CaZnSi (P63/mmc) by LDA (VWN) => DOS near E$_{F}$ (about ±0.2 eV) 0.249 states/eV per atom
GaGd$_{3}$O (Pm$\bar{3}$m, cubic), -3.6% uniaxial strain parallel to [001] by GGA-PBEsol (remark: not the ground state; without LO-TO splitting) => highest-frequency Γ mode without LO–TO splitting 497 cm^-1
Sn$_{3}$MgSr (I$\bar{4}$m2, tetragonal) by r²SCAN => minimum optical phonon frequency ω$_{min}$ at the Γ point (imaginary modes negative) 48.31 cm^-1
Cd$_{3}$Mg$_{2}$SSe$_{4}$ (R3m, rhombohedral) by PET-MAD-S 1.6 (machine-learned potential) => minimum optical phonon frequency ω$_{min}$ at the Γ point (imaginary modes negative) 26.62 cm^-1
Pt$_{4}$MoTa (Pmmm, orthorhombic) by r²SCAN => volume per atom 15.4 Å^3/atom
Rh$_{2}$LuCa (P4/mmm, tetragonal) by OFR2 => formation energy from the elements -0.62 eV per atom
CdZnGe$_{2}$Bi$_{4}$ (I$\bar{4}$, tetragonal), biaxial ε$_{∥}$ = -4.5%, (001) plane by MACE-MPA-0 (machine-learned potential) => minimum optical phonon frequency ω$_{min}$ at the Γ point (imaginary modes negative) 15.42 cm^-1
MAX-phase GaTa$_{2}$C, +2.4% uniaxial strain parallel to [1$\bar{1}$00] by OFR2 => DOS near E$_{F}$ (about ±0.2 eV) 0.407 states/eV per atom